DFT (r2SCAN) predicts that Au4LaSr [Immm, no. 71] has an interband ε2 (0.5 eV) of 63, an interband ε2 (0.75 eV) of 29, an interband ε2 (1 eV) of 21, an interband ε2 (1.25 eV) of 16, an interband ε2 (1.5 eV) of 14 and an interband ε2 (2 eV) of 11.
DFT (r2SCAN) predicts that CuSi3Y [P2/m, no. 10] has an interband ε2 (3 eV) of 18 and an interband ε2 (5 eV) of 9.9.
DFT (r2SCAN) predicts that NiSY2 [Cmcm, no. 63] has an interband ε2 (3 eV) of 6.3 and an interband ε2 (5 eV) of 4.8.
DFT (r2SCAN) predicts that Al2MnPd [P4/mmm, no. 123] has an interband ε2 (3 eV) of 13 and an interband ε2 (5 eV) of 7.5.
DFT (r2SCAN) gives InNi9Si2 [P4/mmm, no. 123] an interband ε2 (0.5 eV) of 47, an interband ε2 (0.75 eV) of 67, an interband ε2 (1 eV) of 73, an interband ε2 (1.25 eV) of 64, an interband ε2 (1.5 eV) of 46 and an interband ε2 (2 eV) of 24.
DFT (r2SCAN) gives YMg4Ag2 [Cmmm] an interband ε2 (0.5 eV) of 76, an interband ε2 (0.75 eV) of 36, an interband ε2 (1 eV) of 15, an interband ε2 (1.25 eV) of 14, an interband ε2 (1.5 eV) of 16 and an interband ε2 (2 eV) of 16.
DFT (r2SCAN) gives Ca3PtIn3Ge2 [P-62m] an interband ε2 (3 eV) of 13 and an interband ε2 (5 eV) of 5.9.
DFT (r2SCAN) predicts that Ga2Ir2Ta2Zr [R-3m, no. 166] has an interband ε2 (3 eV) of 16 and an interband ε2 (5 eV) of 10.
DFT (r2SCAN) predicts that AlNiY3 [Pnma, no. 62] has an interband ε2 (3 eV) of 9.6 and an interband ε2 (5 eV) of 5.3.
DFT (r2SCAN) gives Ca2Pd4Ge3Si [P-4m2] an interband ε2 (3 eV) of 4.4 and an interband ε2 (5 eV) of 6.8.
DFT (r2SCAN) predicts that La2PdZn3Ge4 [P-4m2] has an interband ε2 (3 eV) of 13 and an interband ε2 (5 eV) of 9.0.
DFT (r2SCAN) gives BiNiSe [P213, no. 198] an interband ε2 (0.5 eV) of 69, an interband ε2 (0.75 eV) of 23, an interband ε2 (1 eV) of 22, an interband ε2 (1.25 eV) of 36, an interband ε2 (1.5 eV) of 27 and an interband ε2 (2 eV) of 21.
DFT (r2SCAN) predicts that Al2HfLaNi4 [P-6m2, no. 187] has an interband ε2 (3 eV) of 11 and an interband ε2 (5 eV) of 8.0.
DFT (r2SCAN) gives SrY2InO [P4/mmm] an interband ε2 (0.5 eV) of 1.4, an interband ε2 (0.75 eV) of 1.9, an interband ε2 (1 eV) of 13, an interband ε2 (1.25 eV) of 21, an interband ε2 (1.5 eV) of 30 and an interband ε2 (2 eV) of 20.
DFT (r2SCAN) gives B2MnV2 [P4/mbm, no. 127] an interband ε2 (0.5 eV) of 82, an interband ε2 (0.75 eV) of 47, an interband ε2 (1 eV) of 43, an interband ε2 (1.25 eV) of 39, an interband ε2 (1.5 eV) of 30 and an interband ε2 (2 eV) of 27.
DFT (r2SCAN) predicts that Y5AgSi2 [I4/mcm] has an interband ε2 (0.5 eV) of 82, an interband ε2 (0.75 eV) of 55, an interband ε2 (1 eV) of 29, an interband ε2 (1.25 eV) of 22, an interband ε2 (1.5 eV) of 18 and an interband ε2 (2 eV) of 11.
DFT (r2SCAN) predicts that Rh4SnY [F-43m, no. 216] has an interband ε2 (3 eV) of 12 and an interband ε2 (5 eV) of 9.4.
DFT (r2SCAN) gives FeMgPt6 [P4/mmm, no. 123] an interband ε2 (0.5 eV) of 40, an interband ε2 (0.75 eV) of 49, an interband ε2 (1 eV) of 54, an interband ε2 (1.25 eV) of 43, an interband ε2 (1.5 eV) of 47 and an interband ε2 (2 eV) of 29.
DFT (r2SCAN) predicts that La3Pd2Si3 [Cmcm, no. 63] has an interband ε2 (0.5 eV) of 43, an interband ε2 (0.75 eV) of 41, an interband ε2 (1 eV) of 25, an interband ε2 (1.25 eV) of 21, an interband ε2 (1.5 eV) of 17 and an interband ε2 (2 eV) of 14.
DFT (r2SCAN) predicts that CuSn2Ta [P4/nmm, no. 129] has an interband ε2 (0.5 eV) of 23, an interband ε2 (0.75 eV) of 24, an interband ε2 (1 eV) of 23, an interband ε2 (1.25 eV) of 37, an interband ε2 (1.5 eV) of 31 and an interband ε2 (2 eV) of 28.
DFT (r2SCAN) gives Rh3Sb4Sr2Zn [P-4m2, no. 115] an interband ε2 (3 eV) of 6.3 and an interband ε2 (5 eV) of 8.0.
DFT (r2SCAN) predicts that GePd2Pt [Fmmm, no. 69] has an interband ε2 (0.5 eV) of 60, an interband ε2 (0.75 eV) of 50, an interband ε2 (1 eV) of 44, an interband ε2 (1.25 eV) of 38, an interband ε2 (1.5 eV) of 38 and an interband ε2 (2 eV) of 31.
r²SCAN+rVV10 gives Sr2PdPtBi4 [Amm2] an interband ε2 (3 eV) of 9.8 and an interband ε2 (5 eV) of 7.5.
DFT (r2SCAN) gives VNiAs2 [Pnma] an interband ε2 (0.5 eV) of 50, an interband ε2 (0.75 eV) of 41, an interband ε2 (1 eV) of 33, an interband ε2 (1.25 eV) of 26, an interband ε2 (1.5 eV) of 22 and an interband ε2 (2 eV) of 21.
DFT (r2SCAN) predicts that BaCaPd2 [Amm2, no. 38] has an interband ε2 (3 eV) of 9.0 and an interband ε2 (5 eV) of 5.0.
DFT (r2SCAN) predicts that Hf3NiRhAuAl3 [P-6] has an interband ε2 (3 eV) of 14 and an interband ε2 (5 eV) of 9.2.
DFT (r2SCAN) gives V2Mn3Ga [Cmmm] an interband ε2 (0.5 eV) of 37, an interband ε2 (0.75 eV) of 24, an interband ε2 (1 eV) of 19, an interband ε2 (1.25 eV) of 20, an interband ε2 (1.5 eV) of 20 and an interband ε2 (2 eV) of 20.
DFT (r2SCAN) gives Ag2AuF [R3m, no. 160] an interband ε2 (3 eV) of 6.0 and an interband ε2 (5 eV) of 4.2.
DFT (r2SCAN) predicts that Al3Pd4Sc2 [Cmce, no. 64] has an interband ε2 (3 eV) of 10 and an interband ε2 (5 eV) of 7.7.
DFT (r2SCAN) predicts that BFe6Zn2 [Fm-3m, no. 225] has an interband ε2 (0.5 eV) of 61, an interband ε2 (0.75 eV) of 52, an interband ε2 (1 eV) of 32, an interband ε2 (1.25 eV) of 28, an interband ε2 (1.5 eV) of 30 and an interband ε2 (2 eV) of 19.
DFT (r2SCAN) predicts that Ba2AuZn3Sn4 [P-4m2] has an interband ε2 (3 eV) of 15 and an interband ε2 (5 eV) of 5.8.
DFT (r2SCAN) gives AuCoPd4 [Pmmm, no. 47] an interband ε2 (0.5 eV) of 72, an interband ε2 (0.75 eV) of 56, an interband ε2 (1 eV) of 46, an interband ε2 (1.25 eV) of 41, an interband ε2 (1.5 eV) of 33 and an interband ε2 (2 eV) of 20.